DFT results

- NbLiNCl [P-6m2, no. 187], +2.4% biaxial strain in the (0001) plane: PBE+D3(BJ) out-of-plane strain ε_⊥ for the (0001) orientation -0.503 %
- ordered Mg0.5Hg0.5Se [R3m, no. 160], +1.6% biaxial strain in the (0001) plane: DFT-PBE out-of-plane strain ε_⊥ for the (0001) orientation -1.305 %
- BiSbTe2 [P3m1, no. 156], +1.2% biaxial strain in the (0001) plane: PBE+D3(BJ) out-of-plane strain ε_⊥ for the (0001) orientation -1.317 %
- ordered Sc0.8Al0.2N [R-3m, no. 166], -1.2% biaxial strain in the (0001) plane: DFT-PBEsol out-of-plane strain ε_⊥ for the (0001) orientation 0.510 %
- AlSc3Zn2O8 [R-3m, no. 166], +1% biaxial strain in the (0001) plane: DFT-PBEsol out-of-plane strain ε_⊥ for the (0001) orientation -0.668 %
- Ga5AlAs6 [P3m1], +1.2% biaxial strain in the (0001) plane: DFT-PBEsol out-of-plane strain ε_⊥ for the (0001) orientation -0.548 %
- Sn4Au2NiPd [P-3m1, no. 164], +1.2% biaxial strain in the (0001) plane: DFT-PBEsol out-of-plane strain ε_⊥ for the (0001) orientation -1.158 %
- AgAlPt3O8 [R3m], -2% biaxial strain in the (0001) plane: DFT-PBEsol out-of-plane strain ε_⊥ for the (0001) orientation 2.263 %
- Si4GeSn3 [R3m], -0.8% biaxial strain in the (0001) plane: DFT-PBEsol out-of-plane strain ε_⊥ for the (0001) orientation 0.452 %
- Ti5W3C4 [R3m], -1% biaxial strain in the (0001) plane: DFT-PBEsol out-of-plane strain ε_⊥ for the (0001) orientation 0.749 %
- SrCaNF [R3m, no. 160], +1% biaxial strain in the (0001) plane: DFT-PBEsol out-of-plane strain ε_⊥ for the (0001) orientation -0.692 %
- hcp Cu [P63/mmc], -0.8% biaxial strain in the (0001) plane: DFT-PBEsol out-of-plane strain ε_⊥ for the (0001) orientation 0.569 %
- SnPbLa2O6 [R-3, no. 148], +2% biaxial strain in the (0001) plane: DFT-PBEsol out-of-plane strain ε_⊥ for the (0001) orientation -1.283 %
- YLa3O6 [R-3, no. 148], -1% biaxial strain in the (0001) plane: DFT-PBE out-of-plane strain ε_⊥ for the (0001) orientation 1.233 %
- MnBaO3 [R3m, no. 160], +4.5% biaxial strain in the (0001) plane: DFT-r2SCAN out-of-plane strain ε_⊥ for the (0001) orientation -1.480 %
- ordered Ta0.5Nb0.5WS2Se2 [P-6m2, no. 187], +0.8% biaxial strain in the (0001) plane: PBE+D3(BJ) out-of-plane strain ε_⊥ for the (0001) orientation -0.174 %